DFT results

standard-density a-SiO2 network prepared by the bond-switch technique, one H2O molecule, passing through a ring of 7 Si and 7 O at one periodic cell's bottleneck, centred 2.33 Å from the nearest atom of the undisturbed structure, closest contact 1.80 Å between H of the gas and O of the glass / PBE0-D3(BJ) on r2SCAN+rVV10 geometries (remark: not checked against measurements; the glass is a bond-switching model) / permeation barrier (highest point on the lowest-barrier path through the glass, relative to the free gas): 0.39 eV / diffusion barrier (highest point on the lowest-barrier path through the glass, relative to the lowest-energy site): 0.91 eV